Ho1 O2 Rb1 in R-3m, no. 166 by r2SCAN meta-GGA => vibrational free energy (50 K) 44 meV/atom, vibrational free energy (100 K) 41 meV/atom, vibrational free energy (200 K) 26 meV/atom, vibrational free energy (298 K) 1 meV/atom, vibrational free energy (600 K) -114 meV/atom, vibrational free energy (1000 K) -325 meV/atom
Cu2 S4 Si1 Zn1 in Pmn21, no. 31 by r2SCAN meta-GGA => highest polar longitudinal frequency 540 cm-1
Cu2 Mg1 Si1 Te4 in I-42m, no. 121 by r2SCAN+rVV10 and r2SCAN (remark: signs depend on the cell's orientation) => piezoelectric strain coefficient (d14) -1.2 pC/N, piezoelectric strain coefficient (d36) -0.4 pC/N
Ca2FeAlO5 in Ima2, at 300 K by r2SCAN+U => median free path (heat carriers) 8.8 nm, median speed (heat carriers) 3.7 km/s, median lifetime (heat carriers) 2.3 ps
La5Ru3Al2 in I213 by r2SCAN meta-GGA => mean on site force constant (La) 75 N/m, mean on site force constant (Ru) 62 N/m, mean on site force constant (Al) 98 N/m
Cd1 Mg3 O4 in Pmn21, no. 31, hole carriers by HSE06 with spin–orbit coupling => Seebeck coefficient at 600 K (doping 1e+18 per cm³) 801 μV/K, Seebeck coefficient at 600 K (doping 1e+19 per cm³) 603 μV/K, Seebeck coefficient at 600 K (doping 1e+20 per cm³) 405 μV/K, Seebeck coefficient at 600 K (doping 1e+21 per cm³) 210 μV/K
tavorite V(PO4)F, 300 K by r2SCAN+U => lattice thermal conductivity (a) 12 W/(m K), lattice thermal conductivity (b) 4.9 W/(m K), lattice thermal conductivity (c) 11 W/(m K)
O7 Sc3 Ta1 in Cmcm, no. 63 by r2SCAN meta-GGA => formation energy -3.5 eV/atom
double perovskite Ba2CaMoO6, CB electrons by r2SCAN with spin–orbit coupling => Seebeck coefficient at 600 K (doping 1e+18 per cm³) -693 μV/K, Seebeck coefficient at 600 K (doping 1e+19 per cm³) -494 μV/K, Seebeck coefficient at 600 K (doping 1e+20 per cm³) -299 μV/K, Seebeck coefficient at 600 K (doping 1e+21 per cm³) -126 μV/K
hexagonal La2O2S by r2SCAN meta-GGA => rms displacement at 298 K (La, c) 0.068 Å, rms displacement at 298 K (La, perpendicular to c) 0.069 Å, rms displacement at 298 K (O, c) 0.083 Å, rms displacement at 298 K (O, perpendicular to c) 0.086 Å, rms displacement at 298 K (S, c) 0.079 Å, rms displacement at 298 K (S, perpendicular to c) 0.085 Å
Ba1 F1 N1 Sr1 in R3m, no. 160, 300 K by r2SCAN meta-GGA => median speed (heat carriers along the best direction) 1.8 km/s, median lifetime (heat carriers along the best direction) 3.6 ps
Ba1 In2 S2 Se2 in Cccm, no. 66 by r2SCAN and r2SCAN+rVV10 => highest polar longitudinal frequency 328 cm-1